Computed values

Formula	Space group	System	Theory	Remark	Energy of substitution [eV]
chromium(III) nitride	No. 139	O on the N site, 1-in-16 replacement	r2SCAN+rVV10	doubtful: it includes the strain energy of another functional's geometry	-2.00
Sr<sub>2</sub>TiRuO<sub>6</sub>	No. 123	Na on the Sr site, 1-in-8 replacement	DFT-LDA	-	3.47
elemental sulfur	No. 152	substitutional Se dopant, 1-in-27 replacement	PET-OMat-S (machine-learned potential)	-	0.07
NbVN<sub>2</sub>	No. 25	Ni on the vanadium site, 1-in-8 replacement	DFT (PBE)	-	3.61